Computed values

Q: What does r²SCAN+U give for alpha-CoI2 (space group P-3m1)?
A: The magnetic moment is 0.00 Bohr magnetons per atom.

Q: What does HSEsol give for LaSe2Tl (space group Fm-3m)?
A: The magnetic moment is 0.00 Bohr magnetons per atom.